Calculated properties

Q: What does PBEsol give for CaCr2In4 (I4/mmm, tetragonal) (remark: not the ground state)?
A: The mean atomic volume is 21.0 Å^3/atom.